compound; symmetry; functional; volume [Å³ per atom]
TaMoPt6; Pmm2; DFT-r2SCAN; 15.4
ordered FrBr0.375Cl0.625; #166; r²SCAN+rVV10; 46.3